Calculated properties

Q: What does PET-OMAD-S (machine-learned potential) give for Sc₄InAl₂GaN₈ in P2/m (remark: doubtful: the cell and its end members may not have kept one structure)?
A: The mixing energy relative to Sc₄InAl₃N₈ and Sc₄InGa₃N₈ in the P2/m structure is 0.723 meV atom⁻¹.